Q: What does r²SCAN on r²SCAN+rVV10 geometries give for an F atom (bonded to W; one of 4 alike) of intact adsorbed WF6 on bare a-InGaZnO4 (coverage 0.86 × 10¹⁴ cm⁻²) (remark: one small patch, and a learned potential made the glass; partly dissociated, with a bond stretched by over 18%; a bond of the surface opens; less sure, as electrons probably drifted into a level that the hole pulls down)?
A: The q_Bader(F) with the core hole (hole charge included) is 0.07 e and the extra electrons in the adsorbate's Bader volumes with the core hole relative to the ground state (overestimate of charge transfer) is 0.27.

Task: estimate the r²SCAN on HSE06 geometries result for Ga_Si-P_Si in low quartz (silica) (charge -1, spin 1/2, about C1 symmetry, nucleus: Ga with 4 O at 1.79 to 1.83 Å, part of the defect, 3.14 Å from the atom with the most spin) (remark: this charge is never the stable one; the isotropic part lacks core polarization; in a test radical the isotropic part was over 25% off the all-electron value).
Answer: isotropic hyperfine parameter a(⁶⁹Ga) -4.11 MHz and dipolar hyperfine coupling T(⁶⁹Ga) (A∥ = A_iso + 2T) 0.28 MHz

Task: estimate the rev-vdW-DF2//r²SCAN+rVV10 result for the reaction Hf(NMe2)4 → C8H23HfN4* + H* (by C-H scission; Hf(NMe2)4 = tetrakis(dimethylamido)hafnium) at a full inhibitor layer of trichloro(propyl)silane (bound by Si(nPr)Cl3 → SiC3H7Cl* + 2 Cl*; 1.3 per nm²), less one molecule per cell, on Ru(0001) (clean surface) (slab cell with a surface area of 1.57 nm²) (remark: not checked against measurements; the inhibitors move aside, over an unknown barrier).
Answer: TS energy relative to separated reactants -2.79 eV, activation energy from the adsorbed state 0.45 eV, ΔE_TS, inhibited minus uninhibited surface, each at its best site 0.04 eV and energy of the adsorbed products relative to the separated reactants -3.65 eV

Task: estimate the PBE0-D3(BJ)//ωB97X-D3(BJ) result for the CO⁺ + Co(CO)2(NO) + 2e⁻ fragmentation channel of gas-phase Co(CO)3(NO) under electron impact (remark: not checked against measurements).
Answer: thermochemical threshold at 0 K 15.43 eV

Task: estimate the PBE0-D3(BJ)/SMD//B3LYP-D4 with 12 explicit outer waters result for the aqueous half-reaction [Ru(C3H4N2)(H2O)5]³⁺ + e⁻ ⇌ [Ru(C3H4N2)(H2O)5]²⁺ (ligand, in any protonation state: pyrazole) (remark: the method's mean absolute error on like measurements is 0.19 V).
Answer: standard half-cell reduction potential versus SHE 0.24 V

Q: What does r²SCAN+rVV10 give for EtOH adsorbed on Mo(110), with half a layer of O in threefold hollows (2×1) (0.89 intact molecules per nm²)?
A: The net atoms-in-molecules (Bader) charge on the adsorbate is 0.07 e and the ΔΦ is -1.05 eV.

Q: What does rev-vdW-DF2 give for CO adsorbed on Ni-terminated δ-Ni2Si(100) (axes b < a < c) (lateral cell area: 1.05 nm²)?
A: The surface work function at 7.6 adsorbates/nm² is 5.76 eV, the average Bader charge per adsorbate at a coverage of 7.6 nm⁻² is -0.16 e, the surface work function at 8.6 adsorbates/nm² is 5.75 eV, the average Bader charge per adsorbate at a coverage of 8.6 nm⁻² is -0.17 e, the surface work function at 9.6 adsorbates/nm² is 5.72 eV and the average Bader charge per adsorbate at a coverage of 9.6 nm⁻² is -0.18 e.

Q: What does optB88-vdW//rev-vdW-DF2 give for the dissociation of adsorbed CHOH into adsorbed COH and H on W(110) (remark: not checked against measurements)?
A: The reaction energy for separately adsorbed reactants and products is -0.83 eV.

Task: estimate the HSE06 result for Al on Ga's site next to interstitial O in β-Ga2O3 in C2/m (in its lowest form at each charge) (remark: the supercell may bias an open shell's anisotropy; not checked against measurements).
Answer: biaxial strain coefficient of the formation energy ((001) plane, tensile strain positive) in charge state +1, Fermi energy at the valence-band maximum -91 meV/% and dE_f/dε (uniaxial stress ∥ [100], tensile ε > 0, q = +1, E_F = E_VBM) -2 meV/%

Q: What does ωB97X-D3(BJ) give for the saddle point for the gas-phase MoCl4 + N2H4 → Mo(NH2NH)Cl3 + HCl protonolysis reaction (triplet pathway)?
A: The r(H–Cl) for the bond being formed is 1.36 Å and the MBO of the forming H–Cl bond is 0.80.

Task: estimate the HISS result for oxygen vacancy near the a-Al2O3/a-InGaZnO4 interface (3.2 Å from interface 1 in a-Al2O3, coordinated by 4 Al) (remark: one site in one model; one charge is only metastable; the defect moves or rebonds away from this site; a lower structure may be missing; the same calculation in HSE06 missed its lab check).
Answer: (+2/+1) charge transition level above the VBM of amorphous InGaZnO4 4.99 eV and (+2/0) charge transition level above the VBM of amorphous InGaZnO4 4.55 eV

Task: estimate the HSE06 result for Ni on Si's site in diamond cubic Si in Fd-3m (charge -2, spin 1, about C3v symmetry, nucleus: Ni with 4 Si at 2.25 to 2.26 Å, part of the defect and with the most spin).
Answer: Voronoi atomic spin population ρ 1.092 electrons, atomic s spin population ρ_s (PAW sphere) 0.004 electrons, local p-channel spin population (PAW-sphere projection) 0.059 electrons and d-projected spin magnetization within the atom's PAW sphere 0.857 electrons

Q: What does r²SCAN+rVV10 give for HI adsorbed on bare α-Al2O3(0001) (coverage 0.73 per nm², intact) (remark: at best metastable, as a reacted form is lower in r2SCAN+rVV10)?
A: The min. d(I–Al), adsorbate I to surface Al is 2.81 Å and the largest adsorption-induced change in I-H bond length is 0.006 Å.

Q: What does ωB97M-V/C-PCM//B3LYP-D4 give for the aqueous cleavage of the Al-O bond of Al(OH)2(H2O)-OSi(OH)3 (a cluster model of a silicate of Al) by two HF (microsolvated by 3 additional H2O, c(preassociated etchant) = 1 mol/L, entering ligand first adds to the metal center) (remark: this method missed its lab check; the metal has fewer neighbors than in many solids, so may react far more easily than its film; the metal may hold too few waters; ωB97M-V's barriers on metals are below measured ones; forms with a further bridge, which can be much lower, were left out)?
A: The maximum Gibbs energy rise from the reactants or any minimum to a later transition state at 25 °C is 45.7 kJ mol⁻¹ and the decadic logarithm of the Eyring–Polanyi rate per bond in s⁻¹ at 25 °C with the pre-formed etchant complex at 1 mol dm⁻³ is 4.8.

Q: What does r²SCAN give for host Al-O bond close to the interface of an amorphous Al2O3 film on amorphous SiO2 (0.6 Å into the amorphous Al2O3 from interface 1, total charge 0, reaction: Al-O + H2O → Al-OH + H-O) (remark: one path at one site in one model; the bonds that change differ from those named; an end point may not be fully relaxed; the path dips below its end; not checked against measurements)?
A: The total-energy change from initial to final state is 0.95 eV.

Q: What does LAK give for PdCd in P4/mmm, tetragonal (remark: not checked against measurements)?
A: The ρλ along the a axis at constant λ is 14.1 ×10⁻¹⁶ Ω m², the ρ₀λ product along c (constant mean free path approximation) is 8.64 ×10⁻¹⁶ Ω m² and the orientation-averaged ρ₀λ figure of merit in the constant-mean-free-path approximation is 11.7 ×10⁻¹⁶ Ω m².

Q: What does r²SCAN+rVV10 give for rock salt Zn0.67Mg0.33O with uncompensated vacancies on 2.08% of the O sites (stress-free, one quasi-random Zn32Mg16O47 cell) (remark: this method missed its lab check)?
A: The energy relative to the wurtzite-type (B4) structure is 30.1 meV per formula unit.

Q: What does r²SCAN+rVV10 give for the ligand transfer F* + SnCl4 → Cl* + SnFCl3, which hands Cl to a top Hf atom (originally bonded to 5 F and 1 O) on a-HfO2 with 6.7 F/nm² (A = 1.19 nm² per surface cell) (remark: not checked against measurements; one patch of a glass that a learned potential made; the surface is metastable, as it has a lower form)?
A: The E_ads before reaction (negative = bound) is -1.24 eV, the reaction energy from the separated reactants to the separated products is 0.57 eV, the reaction energy to the adsorbed products, referenced to the separated reactants, excluding desorption is -0.69 eV and the reaction energy of the product desorption step is 1.25 eV.

Task: estimate the r²SCAN ΔSCF on HSE06 geometries result for an O atom (bonded to 2 Si at 1.60 to 1.61 Å with an angle of 146°; 3.8 Å from the defect's centre; 5.6 Å into the amorphous SiO2 from the interface) at interstitial H (charge -1; 4.3 Å into the amorphous SiO2 from the interface) in a stack of SiO2 on Si0.75Ge0.25(001) strained to Si (remark: atoms' shifts narrowly missed their lab check; one small model of the interface; the alloy is an ordered stand-in).
Answer: O 1s core-electron binding energy shift (ΔCEBE), zeroed at the interior average of the amorphous SiO2 film without the defect -0.53 eV

Task: estimate the HSE06 result for a regular Zn-O bond near the interface of amorphous SiO2 on amorphous InGaZnO4 (model 2) (0.1 Å into the amorphous SiO2 from interface 1, total charge 0, reaction: Zn-O + H2 → Zn-H + H-O) (remark: one path at one site in one model; may include a change elsewhere in the stack; not checked against measurements).
Answer: ΔE_IS vs. neutral site + H2(g) 0.23 eV, transition-state energy relative to the isolated neutral site and gas-phase H2 1.71 eV and final-state energy, E_FS, with the bare neutral site and H2 in the gas phase as the energy zero 0.34 eV

Task: estimate the rev-vdW-DF2//r²SCAN+rVV10 result for the reaction MoOF4 → MoOF3* + F* on amorphous Si3N4 with 4.3×10¹⁴ cm⁻² NH2 and 4.3×10¹⁴ cm⁻² NH (slab cell with a surface area of 1.16 nm²) (remark: not checked against measurements; its edge-sharing tetrahedra may be unusually reactive; one patch of a glass that a learned potential made; other bonds change too; the slab has a lower form).
Answer: energy of the adsorbed products relative to the separated reactants -1.85 eV

Task: estimate the r²SCAN+rVV10 result for h-BN-like bulk GaN (layers kept flat) with 4.17% cation-site Zn and 4.17% anion-site O substitution (stress-free, Ga46Zn2N46O2 SQS supercell, one configuration).
Answer: average QTAIM atomic charge of Ga 1.71 e, average QTAIM atomic charge of Zn 1.19 e, average QTAIM atomic charge of N -1.70 e and average QTAIM atomic charge of O -1.36 e

Q: What does r²SCAN ΔSCF give for a Ga atom (neighbours O at 1.81, 1.84 and 1.84 Å; H at 1.65 Å; nearest metal Zn at 3.12 Å; 1.65 Å from the defect) at an O vacancy holding one H (charge -1; as H on metal; the missing O was bonded to 1 In, 1 Ga and 1 Zn; nearest metals Ga at 1.8 Å, Zn at 2.0 Å, In at 2.5 Å, Zn at 3.0 Å and Zn at 3.3 Å) in amorphous InGaZnO_x (In/Ga/Zn molar ratio 2/1/2) (remark: not checked against measurements; a learned potential made the glass; it may ionize in a larger cell; metals trap two of the electrons, and in HSE06 such forms are almost never as stable as charge +1; includes a lasting rearrangement of the glass; without the cell's charged background, about 0.2 eV higher per unit of positive charge)?
A: The Ga 2p chemical shift in binding energy, referenced to the average of all Ga sites in the defect-free film is 0.12 eV.

Q: What does r²SCAN + a Boltzmann size-effect model give for MAX-phase V2GaC (single-crystalline, (0001) top surface, in-plane current with I ⟂ [11-20], specularity parameter p = 0 at all surfaces) (remark: not checked against measurements; its bulk resistivity comes from a calculation that missed its lab check)?
A: The line resistivity at 295 K (5 nm CD, aspect ratio 1) is 32.2 micro-ohm cm, the line resistivity at 295 K (10 nm CD, aspect ratio 1) is 24.8 micro-ohm cm and the line resistivity at 295 K (20 nm CD, aspect ratio 1) is 21.0 micro-ohm cm.

Q: What does RPBE//rev-vdW-DF2 give for NH3 adsorbed on Mo/N-terminated β-Mo2N(001) (remark: the same calculation in rev-vdW-DF2 missed its lab check on binding energies; the program warned about an electronic state)?
A: The harmonic-oscillator adsorption free energy at 10 Pa, 200 °C is 0.40 eV, the harmonic-oscillator adsorption free energy at 10 Pa, 300 °C is 0.61 eV and the harmonic-oscillator adsorption free energy at 10 Pa, 400 °C is 0.83 eV.

Q: What does DD-PBE0 on HSE06 geometries give for Fe_Ga-V_N in GaN (gallium nitride) (charge 0, spin 2, about Cs symmetry, nucleus: Ga with 4 N at 1.95 Å, 3.22 Å from the atom with the most spin) (remark: the isotropic part lacks core polarization)?
A: The isotropic hyperfine parameter a(⁶⁹Ga) is 11.5 MHz and the dipolar hyperfine coupling T(⁶⁹Ga) (A∥ = A_iso + 2T) is 1.05 MHz.

Q: What does optB88-vdW//rev-vdW-DF2 give for V4P3 in Cmcm, orthorhombic (remark: not checked against measurements)?
A: The enthalpy of formation (from solid V and black phosphorus) is -0.83 eV per atom.

Q: What does rev-vdW-DF2 give for an adlayer of CN on Si-terminated NiSi2(111) (1.15 nm² cell) (remark: not checked against measurements; the surface itself rearranges; at best metastable in rev-vdW-DF2; lies above a mixture of thinner and denser layers in rev-vdW-DF2; may be far too high, as forms that rebuild the surface were set aside)?
A: The Ē_f per adsorbate (θ = 13.0 nm⁻², zero of energy: CH4(g), NH3(g), H2(g)) is 3.04 eV and the Ē_f per adsorbate (θ = 13.9 nm⁻², zero of energy: CH4(g), NH3(g), H2(g)) is 3.03 eV.

Q: What does HSE06 give for B on S's site in 2H-WS2 in P63/mmc (remark: not converged with the cell's size)?
A: The transition level ε(0/1−) measured from the VBM is 0.17 eV and the transition level ε(0/1−) measured down from the CBM is 1.42 eV.

Task: estimate the r²SCAN+rVV10 result for the point defect C_Se in alpha-germanium selenide in Pnma, orthorhombic.
Answer: Bader charge on C for defect charge state q = 0 -1.31 e and Bader charge on C for defect charge state q = -2 -1.52 e

Task: estimate the HSE06 on r²SCAN geometries result for an O atom (bonded to 1 In, 2 Ga and 1 Zn; 3.93 Å from the defect) at an O vacancy holding one H (charge +1; as H on metal; the missing O was bonded to 3 Ga; nearest metals Ga at 1.9 Å, Ga at 2.3 Å, Ga at 2.3 Å, Zn at 2.5 Å and Ga at 3.4 Å) in amorphous InGaZnO_x (In/Ga/Zn molar ratio 1/2/1) (remark: such values missed their lab check; a learned potential made the glass).
Answer: ¹⁷O C_Q 3.11 MHz

Q: What does PBE0-D3(BJ) give for the gas-phase reaction ZrCp(OEt)3 → ZrCp(OEt)2 + OEt (remark: not checked against measurements)?
A: The reaction enthalpy for bond cleavage at 298 K is 424.0 kJ mol⁻¹ and the reaction entropy at 298 K and 1 bar is 195 J/(mol K).